{"formula": "LiRuPb2O6", "sg": "I4/m", "xc": "LDA", "mean density of states in a window of roughly ±0.2 eV centred on E_F [states/eV per atom]": 0.348}
{"formula": "Cu3InSnBi intermetallic", "sg": "R3, #146", "xc": "r²SCAN", "remark": "doubtful", "mean density of states in a window of roughly ±0.2 eV centred on E_F [states/eV per atom]": 0.431}
{"formula": "hcp Ru", "sg": "P63/mmc", "case": "+0.8% biaxial strain in the (0001) plane", "xc": "HSE06", "mean density of states in a window of roughly ±0.2 eV centred on E_F [states/eV per atom]": 0.581, "average electron speed at the Fermi level [10⁵ m/s]": 9.173, "strain energy per atom [meV/atom]": 3.579, "average of the two in-plane principal stresses (tension taken as positive) [GPa]": 5.558}
{"formula": "Ru4Cu", "sg": "Immm", "case": "+1.2% biaxial strain in the (001) plane", "xc": "r²SCAN", "mean density of states in a window of roughly ±0.2 eV centred on E_F [states/eV per atom]": 1.043, "strain energy per atom [meV/atom]": 6.681, "average of the two in-plane principal stresses (tension taken as positive) [GPa]": 6.527}